DFT results

| compound | system | theory | remark | surface-normal component of the infrared intensity per cell [km/mol] |
|---|---|---|---|---|
| (0001) face of beta-Si₃N₄ carrying 6.0 NH₂ sites and 6.0 NH sites per nm² | band of the scissor of NH2 bonded to two Si (one mode per cell) at the reacting site before the step N-MoF5* + N2H4 → N-MoF4(NHNH2)* + HF (earlier: MoF6 binds at N-H and loses F as HF; one surface proton had also moved), computational cell 1.5 nm² in area | r2SCAN+rVV10 | not checked against measurements | 22 |
| otherwise H-covered Si(111) | band of the Si-H stretch of SiH bonded to two Cl and Si (one mode per cell) at the reacting site after the step SiH2Cl2(g) → SiHCl2* + H* (at two neighbouring top atoms (bare Si and bare Si)), 1.2 nm² cell | rev-vdW-DF2 | not checked against measurements; the product may have lower forms | 4.0 |
| hydroxylated α-Al₂O₃(0001) surface with 15.3 bridging OH groups per nm² | band of the bend of OH bonded to two Al and Hf (the higher in wavenumber of 2 such; 2 modes per cell) at the reacting site after the step O-H* + HfCl4 → O-HfCl3* + HCl, computational cell 1.4 nm² in area | PBEsol | not checked against measurements; the product may have lower forms | 97 |
| α-cristobalite SiO₂(101) slab bearing 4.9 single silanols (≡Si-OH) per square nanometer of surface | band of the bend of OH bonded to Si (mixed with the motion of the slab's own bonds; the higher in wavenumber of 2 such; one mode per cell) at the reacting site before the step O-H* + SiH3(NiPr2) → O-SiH3* + HNiPr2, computational cell 1.6 nm² in area | PBEsol | not checked against measurements | 13 |
| H/Ge(001)-(2×1) (fully covered apart from the reacting sites) | band of the antisymmetric Ge-H stretch of GeH3 bonded to Ge (2 modes per cell) at the reacting site before the step GeH3* → GeH* + H2(g) (at the two atoms of one dimer (Ge-GeH3 and Ge-H)), computational cell 2.6 nm² in area | rev-vdW-DF2 | not checked against measurements | 6.9 |